DFT results

the (100) tetragonal BaMnP$_{2}$Ru surface (No. 119) (3.9 Å thick layer) was studied in DFT (PBEsol), where its mean distance to the closest neighbouring atom equals 2.437 Å, its vertical distance between the film's topmost and bottommost nuclei equals 4.004 Å and its shortest interatomic distance equals 2.250 Å.

A sheet of CaC12 (P6/mmm) (3 layers) was studied in r2SCAN+D3(BJ), where its mean distance to the closest neighbouring atom equals 1.525 Å, its thickness t measured between outermost atomic centres equals 19.90 Å and its average layer spacing d$_{avg}$ equals 7.677 Å.

Within vdW-DF2, Mn substituting for Fe in FeNi2W (P4/mmm) (25% Mn) is found to have a near-Fermi-level density of states (DOS, window half-width ≈ 0.4 eV) of 0.810 states/eV per atom.

the (010) orthorhombic CHf$_{4}$N surface (No. 65) (15.1 Å thick layer) was studied in hybrid DFT (HSE06), where its calculated bandgap energy equals 0.00 eV.

Within hybrid DFT (HSE06), monoclinic O$_{5}$PW (No. 15) (remark: doubtful: the cells may differ in a second way, such as a distortion that only some of them made, so their differences needn't come from the stated change) is found to have a near-Fermi-level density of states (DOS, window half-width ≈ 0.4 eV) of 0.257 states/eV per atom.

Within r2SCAN+rVV10, Co2Cu5 (Immm) is found to have a calculated bandgap energy of 0.00 eV.

A neutral V vacancy (site 1 of 3) in KV5S8 (C2/m) (28-atom cell) was studied in DFT (r2SCAN), where its near-Fermi-level density of states (DOS, window half-width ≈ 0.4 eV) equals 0.335 states/eV per atom, its spin polarization around the Fermi energy equals 95.91 %, its net magnetic moment of the simulation cell (spin only) equals 15 μB and its maximum local spin moment equals 1.775 μB.

Within DFT (r2SCAN), tetragonal Al$_{8}$Fe$_{4}$Hf (No. 139) is found to have a near-Fermi-level density of states (DOS, window half-width ≈ 0.4 eV) of 0.438 states/eV per atom, a spin polarization around the Fermi energy of -23.22 % and a maximum local spin moment of 1.883 μB.

orthorhombic HgMg$_{2}$Se$_{2}$Te (No. 36) was studied in DFT (r2SCAN), where its bulk elastic modulus equals 45 GPa.

The (0001) face of hexagonal indium (In) (No. 176) (9.8 Å thick layer) was studied in DFT (PBEsol), where its near-Fermi-level density of states (DOS, window half-width ≈ 0.2 eV) equals 0.593 states/eV per atom.

Within HISS+SOC, a (010) film of Ca2PdAu (about 9 Å thick (on the ordered crystal's own axes), with Cu for the outermost Au) is found to have a workfunction of 2.91 eV.

Co substituting for Al (site 2 of 2) in D022 VAl3 (I4/mmm) (1 in 27) was studied in DFT (r2SCAN), where its spin polarization around the Fermi energy equals -37.55 %, its net magnetic moment of the simulation cell (spin only) equals 4.295 μB and its maximum local spin moment equals 1.324 μB.